Calculated properties

MoO2Br2* → MoO2Br* + Br* on Mo(110) precovered with 6.2 O/nm², in-plane cell area 1.12 nm² | harmonic transition-state theory on optB88-vdW//rev-vdW-DF2 (remark: the same calculation in rev-vdW-DF2 missed its lab check on clean surfaces' barriers; the layer rearranges into a higher form than its reference, and a lower one may exist; it may split as it lands; may be too fast, as any rise to the separated fragments isn't counted) | log10 of the forward rate coefficient in s⁻¹ at 200 °C: 8.5 | log10 of the forward rate coefficient in s⁻¹ at 300 °C: 9.2 | log10 of the forward rate coefficient in s⁻¹ at 400 °C: 9.6
elementary step CF3C(O)CHC(CF)O* + * → CC(O)CHC(CF3)O* + F* on Ru(0001) | harmonic transition-state theory on optB88-vdW//rev-vdW-DF2 (remark: the same calculation in rev-vdW-DF2 missed its lab check on barriers) | log10 of the forward rate coefficient in s⁻¹ at 200 °C: 8.6 | log10 of the forward rate coefficient in s⁻¹ at 300 °C: 9.4 | log10 of the forward rate coefficient in s⁻¹ at 400 °C: 10.0 | log10 of the reverse reaction rate per site in s⁻¹ at unit coverages and 300 °C: 2.4
reaction Rh(CH2CHCH2)* + H* → Rh* + CH3CHCH2* on Rh(211) | harmonic transition-state theory on RPBE//rev-vdW-DF2 | base-10 logarithm of the per-site forward rate constant in s⁻¹ at 200 °C and unit coverages: 6.8 | base-10 logarithm of the per-site forward rate constant in s⁻¹ at 300 °C and unit coverages: 7.8 | base-10 logarithm of the per-site forward rate constant in s⁻¹ at 400 °C and unit coverages: 8.6 | log10 of the reverse reaction rate per site in s⁻¹ at unit coverages and 300 °C: 10.0
Al(CH3CH(CH2)CH3)(Me-amd) dissociation to Al(CH3CH(CH2)CH3) + Me-amd on NiAl(110) (Al/Ni-terminated, all species adsorbed), Me-amd: N,N'-dimethylacetamidinate | harmonic transition-state theory on RPBE//rev-vdW-DF2 (remark: the saddle has no imaginary mode on a rigid slab) | log10 of the forward rate coefficient in s⁻¹ at 200 °C: 3.0 | log10 of the forward rate coefficient in s⁻¹ at 300 °C: 4.5 | log10 of the forward rate coefficient in s⁻¹ at 400 °C: 5.5 | log10 of the reverse reaction rate per site in s⁻¹ at unit coverages and 300 °C: 7.4
dissociation of adsorbed MoOCl into MoCl* and O* on Si-terminated t-MoSi2(112) (tetragonal) | harmonic transition-state theory on optB88-vdW//rev-vdW-DF2 (remark: the same calculation in rev-vdW-DF2 missed its lab check on barriers) | log10 of the forward rate coefficient in s⁻¹ at 200 °C: 2.5 | log10 of the forward rate coefficient in s⁻¹ at 300 °C: 4.3 | log10 of the forward rate coefficient in s⁻¹ at 400 °C: 5.6 | log10 of the reverse reaction rate per site in s⁻¹ at unit coverages and 300 °C: 3.6
decomposition of adsorbed Ti(CH3C(CH2)CH3)Cl3 into adsorbed TiCl3 and adsorbed CH3C(CH2)CH3 on the Al-terminated (110) surface of Al3Ti | harmonic transition-state theory on RPBE//rev-vdW-DF2 (remark: the barrier may be far too high, as the path may not begin at the reactant's lowest pose) | log10 of the forward rate coefficient in s⁻¹ at 200 °C: 10.5 | log10 of the forward rate coefficient in s⁻¹ at 300 °C: 11.2 | log10 of the forward rate coefficient in s⁻¹ at 400 °C: 11.6 | log10 of the reverse reaction rate per site in s⁻¹ at unit coverages and 300 °C: 6.1
C2H4(ads) → 2 CH2(ads) on Co(0001) | harmonic transition-state theory on optB88-vdW//rev-vdW-DF2 (remark: the same calculation in rev-vdW-DF2 missed its lab check on barriers) | log10 of the forward rate coefficient in s⁻¹ at 200 °C: 3.2 | log10 of the forward rate coefficient in s⁻¹ at 300 °C: 4.9 | log10 of the forward rate coefficient in s⁻¹ at 400 °C: 6.2 | log10 of the reverse reaction rate per site in s⁻¹ at unit coverages and 300 °C: 8.2 | log10 of the probability of reaction per surface impingement from the gas at 300 °C: -2.6
AlH(N(CH3)3)* → Al(N(CH3)3)* + H* on Ir(111) | harmonic transition-state theory on optB88-vdW//rev-vdW-DF2 (remark: the same calculation in rev-vdW-DF2 missed its lab check on barriers; a bond is so stretched that an adsorbate may be little more than its pieces) | log10 of the forward rate coefficient in s⁻¹ at 200 °C: 11.9 | log10 of the forward rate coefficient in s⁻¹ at 300 °C: 12.2 | log10 of the forward rate coefficient in s⁻¹ at 400 °C: 12.4
cyclo[CH2CHCHCHCHCHCHCH]_ad + O_ad → cyclo[CCHCH2CHCHCHCHCH]_ad + OH_ad on the (111) surface of Cu | harmonic transition-state theory on optB88-vdW//rev-vdW-DF2 (remark: the same calculation in rev-vdW-DF2 missed its lab check on barriers) | base-10 logarithm of the per-site forward rate constant in s⁻¹ at 200 °C and unit coverages: 3.6 | base-10 logarithm of the per-site forward rate constant in s⁻¹ at 300 °C and unit coverages: 5.2 | base-10 logarithm of the per-site forward rate constant in s⁻¹ at 400 °C and unit coverages: 6.4 | log10 of the reverse reaction rate per site in s⁻¹ at unit coverages and 300 °C: 7.1
reaction Al(CH3CH(CH2)CH3)(iPr-amd)* → Al(iPr-amd)* + CH3CH(CH2)CH3* on Al-terminated θ-CuAl2(001), iPr-amd: N,N'-diisopropylacetamidinate | harmonic transition-state theory on optB88-vdW//rev-vdW-DF2 (remark: the same calculation in rev-vdW-DF2 missed its lab check on barriers; the saddle has no imaginary mode on a rigid slab) | log10 of the forward rate coefficient in s⁻¹ at 200 °C: 3.1 | log10 of the forward rate coefficient in s⁻¹ at 300 °C: 4.8 | log10 of the forward rate coefficient in s⁻¹ at 400 °C: 6.0 | log10 of the reverse reaction rate per site in s⁻¹ at unit coverages and 300 °C: 7.9
reaction Ti(CH3NCH2)(N(CH3)2)* → Ti(N(CH3)2)* + CH3NCH2* on Si/Ti-terminated C54-TiSi2(131) (axes a < b < c) | harmonic transition-state theory on optB88-vdW//rev-vdW-DF2 (remark: the same calculation in rev-vdW-DF2 missed its lab check on barriers; the barrier may be too low, as DFT didn't follow the whole path) | log10 of the forward rate coefficient in s⁻¹ at 200 °C: -4.8 | log10 of the forward rate coefficient in s⁻¹ at 300 °C: -1.8 | log10 of the forward rate coefficient in s⁻¹ at 400 °C: 0.3 | log10 of the reverse reaction rate per site in s⁻¹ at unit coverages and 300 °C: 7.9
loss of one H atom from adsorbed CH3NH2 to the surface, forming CH2NH2* and H*, on Si-terminated CoSi2(111) | harmonic transition-state theory on optB88-vdW//rev-vdW-DF2 (remark: the same calculation in rev-vdW-DF2 missed its lab check on barriers) | log10 of the forward rate coefficient in s⁻¹ at 200 °C: -3.5 | log10 of the forward rate coefficient in s⁻¹ at 300 °C: -0.8 | log10 of the forward rate coefficient in s⁻¹ at 400 °C: 1.0 | log10 of the reverse reaction rate per site in s⁻¹ at unit coverages and 300 °C: 4.8 | log10 of the probability of reaction per surface impingement from the gas at 300 °C: -8.1